DFT results

crystal  space group  system  theory  remark  result
TiV8Mo3  P3m1  Ta_Mo (next to 3 Mo, 1 Ti and 12 V), 1 out of 9  PBEsol  -  density of states within about 0.4 eV of the Fermi energy 0.824 states/eV per atom
B2 PdCu  -  Ti_Cu, 1 out of 16  AM05  -  density of states within about 0.4 eV of the Fermi energy 0.571 states/eV per atom
ordered Ba1.5Sr0.5NiO4  Amm2  -  PBEsol  -  density of states within about 0.4 eV of the Fermi energy 0.937 states/eV per atom; degree of spin polarisation around E_F -20.63 %; largest on-site spin moment 0.250 Bohr magnetons; Ba2NiO4–Sr2NiO4 mixing energy (I4/mmm endmembers as reference) 6.792 meV atom⁻¹
Y3Si4  Cmcm  neutral Va_Si (next to 2 Si), 28-atom simulation cell  r²SCAN  -  density of states within about 0.4 eV of the Fermi energy 0.405 states/eV per atom
La3Sn4Bi  I4/mcm  Ge substituting for Bi, 1 in 4  HSE06  -  density of states within about 0.4 eV of the Fermi energy 0.455 states/eV per atom
AuInSn  P63mc  neutral Va_Au, 24-atom simulation cell  HSE06  -  density of states within about 0.4 eV of the Fermi energy 0.367 states/eV per atom
ordered LaIr2Sn1.5Ge0.5  P-4m2  neutral Va_Sn (4-fold site), 30-atom simulation cell  HSE06  -  density of states within about 0.4 eV of the Fermi energy 0.397 states/eV per atom
HfPt2Pb  P4/mmm  -  rSCAN  -  density of states within about 0.4 eV of the Fermi energy 0.602 states/eV per atom
ordered SrMg0.25Zn0.75  Pmm2  -  vdW-DF3-opt2  -  density of states within about 0.4 eV of the Fermi energy 0.925 states/eV per atom
Ca6MoO8  I4/mmm  Cu_Ca, 1 out of 12  HSE06  -  density of states within about 0.4 eV of the Fermi energy 0.011 states/eV per atom; total magnetization of the cell 3 Bohr magnetons; largest on-site spin moment 1.254 Bohr magnetons
Fe3Pt4Ni  Pmma  -  PBEsol  -  density of states within about 0.4 eV of the Fermi energy 0.867 states/eV per atom; degree of spin polarisation around E_F -32.21 %; largest on-site spin moment 3.015 Bohr magnetons
Nb3Ir  Pm-3n  Lu_Nb, 8.33% Lu substitution  optB88-vdW  -  density of states within about 0.4 eV of the Fermi energy 0.756 states/eV per atom
PdPt3Sn8  Pm-3m  -  LAK  doubtful  density of states within about 0.4 eV of the Fermi energy 0.367 states/eV per atom
La5Pd2Au  I4/mcm  neutral Au_La (14-fold site), 32-atom simulation cell  r2SCAN+SOC  -  density of states within about 0.4 eV of the Fermi energy 1.044 states/eV per atom
MgLaPd2Zn  I-4m2  neutral Mg_Zn, 25-atom simulation cell  r2SCAN+SOC  -  density of states within about 0.4 eV of the Fermi energy 0.472 states/eV per atom
Ti6CoGa2  P-62m  neutral Va_Ti (13-fold site), 27-atom simulation cell  PBEsol  -  density of states within about 0.4 eV of the Fermi energy 1.116 states/eV per atom
WMo2O6  P42/mnm  -  r²SCAN  -  density of states within about 0.4 eV of the Fermi energy 0.348 states/eV per atom
Ir7Al  Fm-3m  Zn substituting for Al, 1 in 4  PBEsol  doubtful  density of states within about 0.4 eV of the Fermi energy 0.801 states/eV per atom
LaAgGa2Al  I-4m2  neutral Ag_i, 25-atom simulation cell  r²SCAN  -  density of states within about 0.4 eV of the Fermi energy 0.245 states/eV per atom
Nb3Mo2CrN6  C2/m  -  r²SCAN  not the ground state; doubtful  density of states within about 0.4 eV of the Fermi energy 0.441 states/eV per atom
CaMgIn  Pnma  neutral Va_Ca, 24-atom simulation cell  PBEsol  -  density of states within about 0.4 eV of the Fermi energy 0.629 states/eV per atom
Sr2Ir3CuGe4  C222  Al_Ge (site 1 of 3), 1 out of 12  AM05  -  density of states within about 0.4 eV of the Fermi energy 0.571 states/eV per atom
Ru10Pd2Ga11Pb  P1  -  OFR2  -  density of states within about 0.4 eV of the Fermi energy 0.543 states/eV per atom
Pt5Ge  C2/m  -  r2SCAN+SOC  -  density of states within about 0.4 eV of the Fermi energy 0.700 states/eV per atom